First-principles data

reaction TiCl<sub>4</sub>* + AlH<sub>3</sub>* → AlH<sub>3</sub>Cl* + TiCl<sub>3</sub>* on the Al-terminated Al<sub>3</sub>Ti(110) surface
functional: harmonic transition-state theory on r2SCAN+rVV10//rev-vdW-DF2
remark: the same calculation in rev-vdW-DF2 missed its lab check on barriers; may include the slab's own magnetism
log10 of the backward rate constant in s⁻¹ (300 °C, per site at unit coverages): 6.9